1T-HfS2 in P-3m1, Bi atom occupying a S lattice site (BiS) | DD-RSH-CAM | distance from the Bi atom to its nearest neighbour, Hf (charge +1) 3.17 Å | displacement of the Bi atom from the lattice site (charge +1) 0.62 Å | distance from the Bi atom to its nearest neighbour, Hf (charge 0) 3.01 Å | displacement of the Bi atom from the lattice site (charge 0) 0.54 Å | distance from the Bi atom to its nearest neighbour, Hf (charge -1) 2.90 Å | displacement of the Bi atom from the lattice site (charge -1) 0.50 Å